First-principles data

La6RhIr (P-31c, #163) by r2SCAN (remark: metallic, and in good metals electrons carry most of the heat) => ratio of bulk modulus to shear modulus 2.55, longitudinal sound velocity 2.89 km s⁻¹, transverse acoustic velocity 1.46 km s⁻¹, average speed of sound 1.64 km s⁻¹, Debye temperature TD 149 K, minimum lattice thermal conductivity κ_min 0.30 W m-1 K-1
LaCoZn (C2/m, #12) by r2SCAN (remark: metallic, and in good metals electrons carry most of the heat) => ratio of bulk modulus to shear modulus 2.98, longitudinal sound velocity 3.36 km s⁻¹, transverse acoustic velocity 1.62 km s⁻¹, average speed of sound 1.82 km s⁻¹, Debye temperature TD 197 K, minimum lattice thermal conductivity κ_min 0.49 W m-1 K-1
La5GaTe8 (I-4) by r2SCAN+rVV10 => ratio of bulk modulus to shear modulus 1.98, longitudinal sound velocity 3.58 km s⁻¹, transverse acoustic velocity 1.97 km s⁻¹, average speed of sound 2.19 km s⁻¹, Debye temperature TD 205 K, minimum lattice thermal conductivity κ_min 0.41 W m-1 K-1
ZrCo6As4 (P-6m2, #187) by r2SCAN (remark: metallic, and in good metals electrons carry most of the heat) => ratio of bulk modulus to shear modulus 2.11, longitudinal sound velocity 5.64 km s⁻¹, transverse acoustic velocity 3.04 km s⁻¹, average speed of sound 3.40 km s⁻¹, Debye temperature TD 430 K, minimum lattice thermal conductivity κ_min 1.2 W m-1 K-1